Calculated properties

Crystal; Space group; Method; Magnetic moment per atom [μB/atom]
Rh2RuTe6; No. 8; r2SCAN+rVV10; 0.00
Ca3LaGaSb4; No. 14; r2SCAN+rVV10; 0.00
YZn3GaBi4; P3m1; r2SCAN+rVV10; 0.00
ZrVZn; No. 99; r²SCAN; 0.00
ordered Sn0.75Si0.25; No. 147; r²SCAN; 0.00
Sc2Ir5AlB2; No. 65; r²SCAN; 0.00
BaFe3AsO7; No. 166; r2SCAN+U; 0.00
Y3CoFe3O10; No. 12; r²SCAN; 0.00